Simulation summary

Formula; Symmetry; System; Theory; Remark; Result
tetragonal Zr3FeRh2; #123; -; r2SCAN + SOC; -; orbital moments (spins along a, Fe) 0.033 μB
monoclinic Na2TlReCl8; #10; -; r2SCAN+rVV10 shifted to the HSE06 gap; -; direct absorption at 589 nm 21 per μm
tetragonal AgAu2Zn2; #127; Mössbauer signal from 197Au nuclei; r2SCAN; -; "quadrupole splitting (Au) 0.84 mm/s; field gradient Vzz (Au) 7.89 ×10²¹ V/m²; field gradient's asymmetry (Au) 0.01"
FeV4O12; P1; -; r2SCAN+U shifted to the HSE06 gap; -; "calculated onset above band gap 0.12 eV; onset of direct absorption at 10 per μm 4.24 eV; efficiency of an ideal solar cell 0.5 μm thick by direct absorption 7.9 %"
Li2RuBr6; P-31m; -; r2SCAN + SOC; -; "orbital moments (spins along [−0.02 0 1], Ru) 0.188 μB; orbital moments (spins along [−0.02 0 1], Br) 0.010 μB; orbital moments (spins along [1 0 0.02], Ru) 0.191 μB; orbital moments (spins along [1 0 0.02], Br) 0.009 μB"
monoclinic V6Ru5Ir; #10; Mössbauer signal from 193Ir nuclei; r2SCAN; -; "quadrupole splitting (Ir) 1.02 mm/s; field gradient Vzz (Ir) 5.75 ×10²¹ V/m²; field gradient's asymmetry (Ir) 0.99"
tetragonal La2Ni3IrGe4; #115; -; r2SCAN + SOC; -; "magnetic anisotropy constant -0.45 MJ/m³; magnetic anisotropy energy -0.49 meV per magnetic atom"
hexagonal Mn3Ir; #194; -; r2SCAN; -; "field gradient Vzz (Ir) 7.25 ×10²¹ V/m²; field gradient's asymmetry (Ir) 0.80"
Sc3MnCo2; P4/mmm; -; r2SCAN; -; "field gradient Vzz (Mn) 1.91 ×10²¹ V/m²; field gradient's asymmetry (Mn) 0.00; quadrupole coupling size (Mn) 15.2 MHz; highest NQR line (Mn) 4.56 MHz; field gradient Vzz (Co) 0.73 ×10²¹ V/m²; field gradient's asymmetry (Co) 0.00"
orthorhombic Cs2TeOF4; #63; mobile holes (h⁺); HSE06 + SOC; The holes are so heavy that they may hop rather than move in bands, which the calculation assumes; "highest power factor over relaxation time (300 K) 6.0 ×10¹⁰ W/(m K² s); highest power factor over relaxation time (600 K) 5.3 ×10¹⁰ W/(m K² s); highest power factor over relaxation time (900 K) 5.3 ×10¹⁰ W/(m K² s)"
monoclinic HgIBr3; #12; -; r2SCAN+rVV10; -; "field gradient Vzz (Hg) -53.0 ×10²¹ V/m²; field gradient's asymmetry (Hg) 0.09; quadrupole coupling size (Hg) 496 MHz; highest NQR line (Hg) 248 MHz"
orthorhombic WRh2Ir; #38; -; r2SCAN; -; "field gradient Vzz (Ir) 5.19 ×10²¹ V/m²; field gradient's asymmetry (Ir) 0.96; quadrupole coupling size (Ir) 102 MHz; highest NQR line (Ir) 58.5 MHz"
monoclinic SrCrO4; #14; on the r2SCAN structure; evGW0; -; calculated least direct gap 5.59 eV
Pt5SnSi; P4/mmm; -; r2SCAN; -; field gradient Vzz (Si) 0.47 ×10²¹ V/m²
monoclinic V2Pd8Pt; #12; -; r2SCAN; -; "field gradient Vzz (Pt) -1.85 ×10²¹ V/m²; field gradient's asymmetry (Pt) 0.17"
β-K2Te2; #194; -; r2SCAN + SOC; The undoped crystal's own electrons and holes change the coefficient by 10 μV/K or more up to 10¹⁹ per cm³ at 900 K, and the second set's often at heavier doping and lower temperature too. Those values hang on the gap, and on giving electrons and holes the same relaxation time. r2SCAN usually makes a gap too narrow. HSE06 gives these bands a gap of 1.19 eV; undoped Seebeck coefficient (900 K) -180 μV/K
orthorhombic AuSn2Bi; #63; Mössbauer signal from 197Au nuclei; r2SCAN+rVV10; -; "quadrupole splitting (Au) -1.74 mm/s; field gradient Vzz (Au) -14.9 ×10²¹ V/m²; field gradient's asymmetry (Au) 0.80"
tetragonal Cs3Ca2Cl6; #139; -; r2SCAN+rVV10 shifted to the HSE06 gap; -; "refractive index at 589 nm (across c) 2.13; refractive index at 589 nm (along c) 1.95"
trigonal CdZn4S5; #156; -; r2SCAN + SOC; -; "undoped Seebeck coefficient (a, 900 K) -662 μV/K; undoped Seebeck coefficient (c, 900 K) -1093 μV/K"
tetragonal Cs2IrI2Br4; #139; -; r2SCAN; -; "spin wave stiffness 534 meV Å²; exchange stiffness 0.69 pJ/m"
trigonal Cs3BaHg2Cl9; #164; -; r2SCAN+rVV10; -; "field gradient Vzz (Hg) 0.65 ×10²¹ V/m²; field gradient's asymmetry (Hg) 0.00"
monoclinic AgAu3InGa; #11; -; r2SCAN; -; field gradient's asymmetry (Ag) 0.00
tetragonal Cu2MgO4; #88; -; GW (G0W0 from r2SCAN); -; "calculated least direct gap 1.69 eV; calculated band gap with spin-orbit coupling 1.60 eV; calculated least direct gap with spin-orbit coupling 1.69 eV"
monoclinic CsCrGeTe3; #11; -; r2SCAN + SOC; -; "orbital moments (spins along b, Ge) 0.002 μB; orbital moments (spins along [0.13 0 1], Cr) 0.025 μB; orbital moments (spins along [0.13 0 1], Ge) 0.000 μB"
FeTi5N6; C2/m; -; r2SCAN + SOC; -; "orbital moments (spins along b, Fe) 0.045 μB; orbital moments (spins along [1 0 0.93], Fe) 0.044 μB"
Ti2Fe2Pt2GaAl; P-4m2; -; r2SCAN; -; "field gradient Vzz (Pt) -3.20 ×10²¹ V/m²; field gradient's asymmetry (Pt) 0.91"
tetragonal ZrFe2B2; #139; -; r2SCAN + SOC; -; "orbital moments (spins along c, Fe) 0.038 μB; orbital moments (spins along c, B) 0.000 μB; orbital moments (spins along a, Zr) -0.011 μB; orbital moments (spins along a, Fe) 0.047 μB; orbital moments (spins along a, B) -0.003 μB"
monoclinic Ca2HfZrO6; #14; La-on-Ca substitution, in the growth that favours it most; r2SCAN with HSE06 band edges; further charges may be stable; formation energy with Fermi level at valence band top (charge 0) 0.83 eV
LaNbSi; P4/nmm; -; r2SCAN; -; "energy above hull 25 meV/atom; cohesive energy 5.62 eV/atom; states at Fermi level 0.49 per eV per atom; unenhanced Sommerfeld coefficient 3.45 mJ/(mol K²)"
Li4US4; C2/m; -; r2SCAN shifted to the HSE06 gap; -; efficiency of an ideal solar cell 0.5 μm thick by direct absorption 2.9 %
monoclinic TaSe3; #11; mobile holes (h⁺); HSE06 + SOC; -; highest power factor over relaxation time (900 K) 13 ×10¹⁰ W/(m K² s)
triclinic C22H30O4S2Si2; #2; -; r2SCAN+rVV10 shifted to the HSE06 gap; -; efficiency of an ideal solar cell 0.5 μm thick by direct absorption 1.3 %